According to ωB97M-V/C-PCM//B3LYP-D4, the aqueous cleavage of the Ga-N bond of Ga(OH)2(H2O)-NHGa(OH)2(H2O) (a cluster model of GaN) by HO2⁻ (keeping its O-O bond) (3 further explicit waters, etchant at 1 mol/L, a path on which the metal first binds the new group) (remark: this method missed its lab check; the change with temperature is unreliable; the metal has fewer neighbors than in many solids, so may react far more easily than its film; the metal may hold too few waters; ωB97M-V's barriers on metals are below measured ones; forms with a further bridge, which can be much lower, were left out) has a log10 of the Eyring rate per bond in s⁻¹ (80 °C, 1 mol/L of etchant) of 3.2.
At the PBE0-D3(BJ)/SMD//B3LYP-D4 level, the cleavage of the Si–N bond of SiF2-NH in cyclic SiF2NH(SiH2NH)2, a cluster model for silicon nitride, by aqueous HF2⁻ (1 M etchant, 3 more waters treated explicitly, associative channel) (remark: this method missed its lab check; the change with temperature is unreliable; ωB97M-V's Si-N barriers are far below those from measured etch rates) shows a log10 of the Eyring rate per bond in s⁻¹ (80 °C, 1 mol/L of etchant) of 0.9.
At the ωB97M-V/C-PCM//B3LYP-D4 level, HCl attack on Ga(OH)2(H2O)–OSn(OH)3 with rupture of the Ga–O bond in aqueous solution (molecular model of indium, gallium, zinc or tin oxides such as IGZO or ITO) (explicit solvation by 3 extra waters, 1 molar etchant in preassociated form, bond from metal to entering group formed first) (remark: this method missed its lab check; the change with temperature is unreliable; the vibrations don't confirm a saddle; the metal has fewer neighbors than in many solids, so may react far more easily than its film; the metal may hold too few waters; ωB97M-V's barriers on metals are below measured ones; forms with a further bridge, which can be much lower, were left out) shows a log10 of the Eyring rate per bond in s⁻¹ (80 °C, 1 mol/L of preassociated etchant) of 9.9.
According to LC-ωPBE-D3(BJ)/SMD//B3LYP-D4, Si–N bond cleavage in Si(CH3)(NH2)2-NHSiH3 (a cluster model of SiCN) by HF in aqueous solution (1 M etchant, 3 more waters treated explicitly, associative channel) (remark: this method missed its lab check; the change with temperature is unreliable; probably overstates the barrier, as another protonated group would leave first; ωB97M-V's Si-N barriers are far below those from measured etch rates) has a log10 of the Eyring rate per bond in s⁻¹ (80 °C, 1 mol/L of etchant) of 3.7.
At the PBE0-D3(BJ)/SMD//B3LYP-D4 level, the aqueous cleavage of the Sn-O bond of Sn(OH)3-OIn(OH)2(H2O) (a cluster model of an oxide of In, Ga, Zn or Sn, such as IGZO or ITO) by H2O2 (keeping its O-O bond) (extra explicit waters: 3, etchant: 1 M, path: new group binds to the metal first) (remark: this method missed its lab check; the change with temperature is unreliable; the metal has fewer neighbors than in many solids, so may react far more easily than its film; the metal may hold too few waters; ωB97M-V's barriers on metals are below measured ones; forms with a further bridge, which can be much lower, were left out) shows a log10 of the Eyring rate per bond in s⁻¹ (80 °C, 1 mol/L of etchant) of 6.8.
At the DLPNO-CCSD(T)/CBS//B3LYP-D4 plus ωB97M-V/SMD solvation level, the Si-N cleavage reaction in silicon nitride wet etching by aqueous OH⁻ (model cluster Si(OH)3-NHSiH3) (1 M etchant, 3 more waters treated explicitly, associative channel) (remark: this method missed its lab check; the change with temperature is unreliable; ωB97M-V's Si-N barriers are far below those from measured etch rates) shows a log10 of the Eyring rate per bond in s⁻¹ (80 °C, 1 mol/L of etchant) of 3.6.
At the LC-ωPBE-D3(BJ)/SMD//B3LYP-D4 level, the oxidation of SiH2(OH)-Si(SiH3)2GeH3 (a cluster analogue of SiGe) at its Si-Si linkage by H2O2 in aqueous media (with 3 extra water molecules treated explicitly, 1 mol L⁻¹ etchant, oxidation via a multistep mechanism) (remark: this method missed its lab check; the change with temperature is unreliable) shows a log10 of the Eyring rate per bond in s⁻¹ (80 °C, 1 mol/L of etchant) of -4.7.
According to r²SCAN-D4/SMD//B3LYP-D4, the wet-etch step in which aqueous OH⁻ breaks the Si-Ge bond of the SiGe cluster model SiH3-GeH3 (1 M etchant, 3 more waters treated explicitly, associative channel) (remark: this method missed its lab check; the change with temperature is unreliable; ωB97M-V's barriers for Ge and SiGe are far above those from measured etch rates) has a log10 of the Eyring rate per bond in s⁻¹ (80 °C, 1 mol/L of etchant) of 3.7.
At the PBE0-D3(BJ)/SMD//B3LYP-D4 level, the aqueous-phase oxidation of Ge(GeH3)(SiH3)(OH)-SiH3 (a model cluster for SiGe) with H2O2 at the Ge-Si bond (with 3 extra water molecules treated explicitly, 1 mol L⁻¹ etchant, oxidation via a multistep mechanism) (remark: this method missed its lab check; the change with temperature is unreliable; ωB97M-V's barriers for Ge and SiGe are far above those from measured etch rates) shows a log10 of the Eyring rate per bond in s⁻¹ (80 °C, 1 mol/L of etchant) of -0.5.
At the ωB97M-V/C-PCM//B3LYP-D4 level, the aqueous cleavage of the Si-O bond of Si(OH)2-O in the ring Si(OH)2O(SiH2O) (a cluster model of strained SiO2) by water (helped by H3PO4) (3 further explicit waters, etchant at 1 mol/L, associative path) (remark: this method missed its lab check; the change with temperature is unreliable) shows a log10 of the Eyring rate per bond in s⁻¹ (80 °C, 1 mol/L of etchant) of 6.8 and a log10 of the Eyring rate per bond in s⁻¹ (160 °C, 1 mol/L of etchant) of 6.0.
At the r²SCAN-D4/SMD//B3LYP-D4 level, the aqueous cleavage of the Al-N bond of Al(OH)2(H2O)-NHAl(OH)2(H2O) (a cluster model of AlN) by H2O2 (keeping its O-O bond) (extra explicit waters: 3, etchant: 1 M, path: new group binds to the metal first) (remark: this method missed its lab check; the change with temperature is unreliable; the metal has fewer neighbors than in many solids, so may react far more easily than its film; the metal may hold too few waters; ωB97M-V's barriers on metals are below measured ones; forms with a further bridge, which can be much lower, were left out) shows a log10 of the Eyring rate per bond in s⁻¹ (80 °C, 1 mol/L of etchant) of 4.3.
According to r²SCAN-D4/SMD//B3LYP-D4, the aqueous oxidation of the Si-C bond of SiF3-CH3 (a cluster model of a low-k organosilicate) by peracetic acid (with 3 extra water molecules treated explicitly, 1 mol L⁻¹ etchant, oxidation via a multistep mechanism) (remark: this method missed its lab check; the change with temperature is unreliable) has a log10 of the Eyring rate per bond in s⁻¹ (80 °C, 1 mol/L of etchant) of -0.1.
At the PBE0-D3(BJ)/SMD//B3LYP-D4 level, hydrolytic Si–N bond scission by H3O⁺ in aqueous acid for silicon oxynitride modeled as the Si(OSiH3)2(NH2)-NHSiH3 cluster (1 M etchant, 3 more waters treated explicitly, associative channel) (remark: this method missed its lab check; the change with temperature is unreliable; ωB97M-V's Si-N barriers are far below those from measured etch rates) shows a log10 of the Eyring rate per bond in s⁻¹ (80 °C, 1 mol/L of etchant) of 6.9 and a log10 of the Eyring rate per bond in s⁻¹ (160 °C, 1 mol/L of etchant) of 6.1.
According to ωB97M-V/C-PCM//B3LYP-D4, the wet-etch step in which aqueous HF2⁻ breaks the Si-C bond of the SiCN cluster model Si(NH2)3-CH2SiH3 (1 M etchant, 3 more waters treated explicitly, associative channel) (remark: this method missed its lab check; the change with temperature is unreliable; probably overstates the barrier, as another protonated group would leave first) has a log10 of the Eyring rate per bond in s⁻¹ (80 °C, 1 mol/L of etchant) of -5.1.
At the ωB97M-V/C-PCM//B3LYP-D4 level, Ge–H bond cleavage in GeH3-H by HF2⁻ in aqueous solution (direct mechanism with no adduct intermediate, 3 additional explicit waters, etchant concentration 1 mol/L) (remark: this method missed its lab check; the change with temperature is unreliable; ωB97M-V's barriers for Ge and SiGe are far above those from measured etch rates) shows a log10 of the Eyring rate per bond in s⁻¹ (80 °C, 1 mol/L of etchant) of -7.9.
According to LC-ωPBE-D3(BJ)/SMD//B3LYP-D4, the aqueous cleavage of the Si-Ge bond of Si(OSiH3)(GeH3)2-GeH3 (a cluster model of SiGe under its native oxide) by HF (1 M etchant, 3 more waters treated explicitly, associative channel) (remark: this method missed its lab check; the change with temperature is unreliable; ωB97M-V's barriers for Ge and SiGe are far above those from measured etch rates) has a log10 of the Eyring rate per bond in s⁻¹ (80 °C, 1 mol/L of etchant) of -2.7.
According to ωB97M-V/C-PCM//B3LYP-D4, H3PO4-assisted hydrolysis of the Si–O bond in Si(OSiH3)(CH3)2-OSiH3 (a low-k organosilicate cluster model) in aqueous solution (direct mechanism with no adduct intermediate, 3 additional explicit waters, etchant concentration 1 mol/L) (remark: this method missed its lab check; the change with temperature is unreliable) has a log10 of the Eyring rate per bond in s⁻¹ (80 °C, 1 mol/L of etchant) of -5.5 and a log10 of the Eyring rate per bond in s⁻¹ (160 °C, 1 mol/L of etchant) of -4.0.
According to r²SCAN-D4/SMD//B3LYP-D4, Si–N bond cleavage in SiF3-NHSiH3 (a silicon nitride cluster model) by OH⁻ with N(CH3)4⁺ in aqueous solution (1 M pre-complexed etchant, +3 explicit H2O, associative route) (remark: this method missed its lab check; the change with temperature is unreliable; ωB97M-V's Si-N barriers are far below those from measured etch rates) has a log10 of the Eyring rate per bond in s⁻¹ (80 °C, 1 mol/L of preassociated etchant) of 5.7.
According to LC-ωPBE-D3(BJ)/SMD//B3LYP-D4, Si–C scission (cluster: Si(OH)2F-CH3, model for: low-k OSG, etchant: aq. HF2⁻) (direct mechanism with no adduct intermediate, 3 additional explicit waters, etchant concentration 1 mol/L) (remark: this method missed its lab check; the change with temperature is unreliable) has a log10 of the Eyring rate per bond in s⁻¹ (80 °C, 1 mol/L of etchant) of -10.9.
According to ωB97M-V/C-PCM//B3LYP-D4, Ge–Te bond cleavage in GeH2(OH)-TeGeH3 (a cluster model of GeTe) by HCl in aqueous solution (1 M pre-complexed etchant, +3 explicit H2O, direct reaction, no adduct formed) (remark: this method missed its lab check; the change with temperature is unreliable) has a log10 of the Eyring rate per bond in s⁻¹ (80 °C, 1 mol/L of preassociated etchant) of 1.9.
According to ωB97M-V/C-PCM//B3LYP-D4, the aqueous oxidation of the Si-Si bond of Si(GeH3)(SiH3)(OH)-SiH3 (a cluster model of SiGe) by HO2⁻ (with 3 extra water molecules treated explicitly, 1 mol L⁻¹ etchant, oxidation via a multistep mechanism) (remark: this method missed its lab check; the change with temperature is unreliable) has a log10 of the Eyring rate per bond in s⁻¹ (80 °C, 1 mol/L of etchant) of 8.7.
At the LC-ωPBE-D3(BJ)/SMD//B3LYP-D4 level, aqueous Si–N bond cleavage in Si(OH)2F-NHSiH3 (Si3N4 cluster model) by H2O with the assistance of H3PO4 (1 M etchant, 3 more waters treated explicitly, associative channel) (remark: this method missed its lab check; the change with temperature is unreliable; ωB97M-V's Si-N barriers are far below those from measured etch rates) shows a log10 of the Eyring rate per bond in s⁻¹ (80 °C, 1 mol/L of etchant) of 5.5 and a log10 of the Eyring rate per bond in s⁻¹ (160 °C, 1 mol/L of etchant) of 4.7.
According to LC-ωPBE-D3(BJ)/SMD//B3LYP-D4, Y-O bond breaking by aqueous HF/H3O⁺ etchant in the Y(OH)2(H2O)-OSi(OH)3 cluster model of Y silicate (explicit solvation by 3 extra waters, 1 molar etchant in preassociated form, bond from metal to entering group formed first) (remark: this method missed its lab check; the change with temperature is unreliable; the metal has fewer neighbors than in many solids, so may react far more easily than its film; the metal may hold too few waters; ωB97M-V's barriers on metals are below measured ones; forms with a further bridge, which can be much lower, were left out) has a log10 of the Eyring rate per bond in s⁻¹ (80 °C, 1 mol/L of preassociated etchant) of 6.3.
At the r²SCAN-D4/SMD//B3LYP-D4 level, the aqueous cleavage of the Si-Si bond of SiH2(OH)-Si(SiH3)2GeH3 (a cluster model of SiGe) by water (3 further explicit waters, in pure water, direct path with no adduct) (remark: this method missed its lab check; the change with temperature is unreliable) shows a log10 of the Eyring rate per bond in s⁻¹ (80 °C, in pure water) of 1.4 and a log10 of the Eyring rate per bond in s⁻¹ (160 °C, in pure water) of 2.0.